| formula | symmetry | method | remark | hole conductivity effective mass (directional harmonic mean) [m0] |
|---|---|---|---|---|
| α-GeSe | - | r²SCAN+rVV10 | - | 0.404 |
| Pb<sub>6</sub>TeS<sub>2</sub>Se<sub>3</sub> | #8 | r2SCAN | doubtful | 0.380 |